First-principles data

Calculations on orthorhombic S6Ta3Te2W (space group Imm2) with r2SCAN+rVV10 yield an interband ε_2 at 3 eV of 8.5 and an interband ε_2 at 5 eV of 11.

With r2SCAN meta-GGA, we obtain for orthorhombic TaVW (space group Imma) an interband ε_2 at 0.5 eV of 19, an interband ε_2 at 0.75 eV of 15, an interband ε_2 at 1 eV of 26, an interband ε_2 at 1.25 eV of 32, an interband ε_2 at 1.5 eV of 34 and an interband ε_2 at 2 eV of 37.

Calculations on Sr2Pt3ZnAl4 (space group P-4m2) with r2SCAN meta-GGA yield an interband ε_2 at 3 eV of 4.4 and an interband ε_2 at 5 eV of 6.0.

With r2SCAN meta-GGA, we obtain for Rh2ZnSn2 (space group P4/mbm) an interband ε_2 at 3 eV of 11 and an interband ε_2 at 5 eV of 17.

Calculations on monoclinic AuLa2PdPt (space group P2_1/m) with r2SCAN meta-GGA yield an interband ε_2 at 3 eV of 12 and an interband ε_2 at 5 eV of 8.0.

Calculations on cubic As3Au3Ba (space group Pm-3n) with r2SCAN+rVV10 yield an interband ε_2 at 3 eV of 9.3 and an interband ε_2 at 5 eV of 5.7.

Calculations on monoclinic P5SeY6 (space group C2/m) with r2SCAN meta-GGA yield an interband ε_2 at 0.5 eV of 0.34, an interband ε_2 at 0.75 eV of 0.11, an interband ε_2 at 1 eV of 0.05, an interband ε_2 at 1.25 eV of 0.03, an interband ε_2 at 1.5 eV of 0.21 and an interband ε_2 at 2 eV of 6.9.

With r2SCAN meta-GGA, we obtain for TaNbFe2 (space group Fm-3m) an interband ε_2 at 3 eV of 21 and an interband ε_2 at 5 eV of 14.

With r2SCAN meta-GGA, we obtain for hexagonal AuBIr3La (space group P6/mmm) an interband ε_2 at 0.5 eV of 75, an interband ε_2 at 0.75 eV of 45, an interband ε_2 at 1 eV of 36, an interband ε_2 at 1.25 eV of 34, an interband ε_2 at 1.5 eV of 31 and an interband ε_2 at 2 eV of 14.

Calculations on orthorhombic AuInSn (space group Pnma) with r2SCAN meta-GGA yield an interband ε_2 at 3 eV of 13 and an interband ε_2 at 5 eV of 3.7.

With r2SCAN meta-GGA, we obtain for cubic Ag4LaSn (space group F-43m) an interband ε_2 at 0.5 eV of 29, an interband ε_2 at 0.75 eV of 27, an interband ε_2 at 1 eV of 22, an interband ε_2 at 1.25 eV of 25, an interband ε_2 at 1.5 eV of 45 and an interband ε_2 at 2 eV of 30.

With r2SCAN meta-GGA, we obtain for cubic IrMnPd6 (space group Fm-3m) an interband ε_2 at 3 eV of 13 and an interband ε_2 at 5 eV of 5.0.

Calculations on tetragonal PbPd5Sb (space group P4/mmm) with r2SCAN meta-GGA yield an interband ε_2 at 3 eV of 10 and an interband ε_2 at 5 eV of 6.3.

Calculations on monoclinic As2Sc6Se3Sn (space group C2/m) with r2SCAN meta-GGA yield an interband ε_2 at 0.5 eV of 12, an interband ε_2 at 0.75 eV of 7.6, an interband ε_2 at 1 eV of 7.8, an interband ε_2 at 1.25 eV of 8.3, an interband ε_2 at 1.5 eV of 9.5 and an interband ε_2 at 2 eV of 10.

With r2SCAN+rVV10, we obtain for La5AuSe4 (space group Immm) an interband ε_2 at 3 eV of 3.3 and an interband ε_2 at 5 eV of 6.6.

With r2SCAN meta-GGA, we obtain for tetragonal BiPd9Zn2 (space group P4/mmm) an interband ε_2 at 3 eV of 12 and an interband ε_2 at 5 eV of 5.3.

With r2SCAN meta-GGA, we obtain for ErNiGa2 (space group Cmcm) an interband ε_2 at 0.5 eV of 44, an interband ε_2 at 0.75 eV of 28, an interband ε_2 at 1 eV of 20, an interband ε_2 at 1.25 eV of 23, an interband ε_2 at 1.5 eV of 26 and an interband ε_2 at 2 eV of 23.

With r2SCAN+rVV10, we obtain for monoclinic CTe5Y5 (space group C2/m) an interband ε_2 at 3 eV of 8.0 and an interband ε_2 at 5 eV of 8.2.

Calculations on YScZr2Sb2 (space group I4mm) with r2SCAN meta-GGA yield an interband ε_2 at 3 eV of 12 and an interband ε_2 at 5 eV of 9.4.

With r2SCAN meta-GGA, we obtain for orthorhombic NbTaW (space group Cmcm) an interband ε_2 at 0.5 eV of 42, an interband ε_2 at 0.75 eV of 34, an interband ε_2 at 1 eV of 36, an interband ε_2 at 1.25 eV of 21, an interband ε_2 at 1.5 eV of 18 and an interband ε_2 at 2 eV of 21.

Calculations on hexagonal Fe3Mo2Si (space group P6_3/mmc) with r2SCAN meta-GGA yield an interband ε_2 at 0.5 eV of 81, an interband ε_2 at 0.75 eV of 55, an interband ε_2 at 1 eV of 42, an interband ε_2 at 1.25 eV of 40, an interband ε_2 at 1.5 eV of 35 and an interband ε_2 at 2 eV of 30.

Calculations on tetragonal Al9Ga2Zn (space group P4/mmm) with r2SCAN meta-GGA yield an interband ε_2 at 3 eV of 6.8 and an interband ε_2 at 5 eV of 1.2.

Calculations on orthorhombic CuFeNi4 (space group Pmmm) with r2SCAN meta-GGA yield an interband ε_2 at 0.5 eV of 53, an interband ε_2 at 0.75 eV of 34, an interband ε_2 at 1 eV of 31, an interband ε_2 at 1.25 eV of 32, an interband ε_2 at 1.5 eV of 30 and an interband ε_2 at 2 eV of 24.

Calculations on Rh5InAl4 (space group P4/mmm) with r2SCAN meta-GGA yield an interband ε_2 at 0.5 eV of 22, an interband ε_2 at 0.75 eV of 25, an interband ε_2 at 1 eV of 28, an interband ε_2 at 1.25 eV of 26, an interband ε_2 at 1.5 eV of 22 and an interband ε_2 at 2 eV of 15.

Calculations on tetragonal Ge4IrPt3Sr2 (space group P-4m2) with r2SCAN meta-GGA yield an interband ε_2 at 3 eV of 7.1 and an interband ε_2 at 5 eV of 6.1.

With r2SCAN+U, we obtain for quadruple perovskite Cu3Mn4O12Yb an interband ε_2 at 3 eV of 5.6 and an interband ε_2 at 5 eV of 6.1.

With r2SCAN meta-GGA, we obtain for rhombohedral As3In (space group R-3m) an interband ε_2 at 0.5 eV of 4.9, an interband ε_2 at 0.75 eV of 8.0, an interband ε_2 at 1 eV of 5.2, an interband ε_2 at 1.25 eV of 5.6, an interband ε_2 at 1.5 eV of 14 and an interband ε_2 at 2 eV of 25.

With r2SCAN meta-GGA, we obtain for tetragonal IrNi2Sn (space group P4/mmm) an interband ε_2 at 0.5 eV of 48, an interband ε_2 at 0.75 eV of 53, an interband ε_2 at 1 eV of 54, an interband ε_2 at 1.25 eV of 35, an interband ε_2 at 1.5 eV of 30 and an interband ε_2 at 2 eV of 27.

Calculations on tetragonal Ag2RuZn5 (space group I4/mmm) with r2SCAN meta-GGA yield an interband ε_2 at 0.5 eV of 86, an interband ε_2 at 0.75 eV of 33, an interband ε_2 at 1 eV of 26, an interband ε_2 at 1.25 eV of 22, an interband ε_2 at 1.5 eV of 19 and an interband ε_2 at 2 eV of 16.

Calculations on monoclinic MoO5PbRb (space group C2/c) with r2SCAN meta-GGA yield an interband ε_2 at 3 eV of 1.3 and an interband ε_2 at 5 eV of 3.3.

With r2SCAN meta-GGA, we obtain for orthorhombic InMg2Rh2 (space group Immm) an interband ε_2 at 3 eV of 9.0 and an interband ε_2 at 5 eV of 7.2.

With r2SCAN meta-GGA, we obtain for cubic CaCuPtY (space group F-43m) an interband ε_2 at 0.5 eV of 75, an interband ε_2 at 0.75 eV of 21, an interband ε_2 at 1 eV of 10, an interband ε_2 at 1.25 eV of 7.3, an interband ε_2 at 1.5 eV of 6.7 and an interband ε_2 at 2 eV of 7.7.